Computed values

| Compound | Case | Functional | Remark | O 1s core-level shift with respect to C-bound O in gaseous HCOOH [eV] | Final-state relaxation contribution to the O 1s chemical shift from oxygen bonded to carbon in the free HCOOH molecule [eV] |
|---|---|---|---|---|---|
| silicon (100) surface (2×1) whose dimers each carry one hydrogen atom and one OH group, with all the groups on the same side of the row | O atom (in a molecule with no bond to the surface; bonded to C; accepting an H bond from O) of intact adsorbed HCOOH, surface coverage 0.85 nm⁻² | r²SCAN ΔSCF on r²SCAN+rVV10 geometries | not checked against measurements; at best metastable, as a reacted form is lower; less sure, as electrons probably drifted into a level that the hole pulls down | -1.95 | -1.99 |